We ran GGA-PBEsol on a neutral Ti vacancy in ZrTi3N [Pm-3m] (40-atom cell) and found that its DOS within ~0.4 eV of E$_{F}$ is 1.013 states/eV per atom.
We ran GGA-PBEsol on Ce substituting for Y in YCoGe [P4/nmm] (1 in 8) and found that its DOS within ~0.4 eV of E$_{F}$ is 1.061 states/eV per atom, its spin polarization near E$_{F}$ is 11.27 %, its cell spin magnetic moment is 2.85 μB and its largest on-site spin moment is 0.456 μB.
We ran GGA-PBEsol on a neutral niobium vacancy (next to 12 Mn and 4 Nb) in Nb$_{3}$Mn$_{8}$Si [#156] (simulation box of 36 atoms) and found that its DOS within ~0.4 eV of E$_{F}$ is 1.196 states/eV per atom, its cell spin magnetic moment is 0.000 μB and its largest on-site spin moment is 0.000 μB.
We ran r2SCAN-L on a (11$\bar{2}$0)-oriented surface of ZrCuAl [#187] (d$_{slab}$ = 8.4 Å) and found that its DOS within ~0.4 eV of E$_{F}$ is 0.860 states/eV per atom.
When a neutral iridium vacancy (next to 2 In and 10 Ir) in Ir$_{7}$In [#225] (simulation box of 32 atoms) is calculated with vdW-DF-cx, the DOS within ~0.4 eV of E$_{F}$ is 0.845 states/eV per atom.
When a neutral nickel-on-hafnium antisite defect (15-fold site) in Hf$_{5}$IrNi$_{2}$ [#69] (simulation box of 32 atoms) is calculated with r2SCAN+rVV10, the DOS within ~0.4 eV of E$_{F}$ is 0.873 states/eV per atom.
We ran LDA on a neutral hafnium-on-iron antisite defect in Hf$_{3}$Fe$_{2}$In [#123] (simulation box of 24 atoms) and found that its DOS within ~0.4 eV of E$_{F}$ is 0.801 states/eV per atom.
When Sn$_{2}$AsSe$_{2}$ [#12] is calculated with LDA, the DOS within ~0.4 eV of E$_{F}$ is 0.316 states/eV per atom.
We ran GGA-PBEsol on a neutral Y interstitial in YPd3Au4 [C2/m] (32-atom cell) (remark: doubtful: a label or description may not fit the structure that was computed) and found that its DOS within ~0.4 eV of E$_{F}$ is 0.398 states/eV per atom.
When CdSnAsSb [#160] is calculated with LDA, the DOS within ~0.4 eV of E$_{F}$ is 0.134 states/eV per atom.
When a neutral Cu-on-In antisite in Y3Cu2In3 [P31m] (24-atom cell) is calculated with optB88-vdW, the DOS within ~0.4 eV of E$_{F}$ is 0.688 states/eV per atom.
We ran r2SCAN+D3(BJ)-ATM on a neutral La vacancy (site 2 of 2) in La3TiAl2O9 [Cmmm] (30-atom cell) and found that its DOS within ~0.4 eV of E$_{F}$ is 0.354 states/eV per atom, its spin polarization near E$_{F}$ is -23.14 %, its cell spin magnetic moment is 0.896 μB and its largest on-site spin moment is 0.097 μB.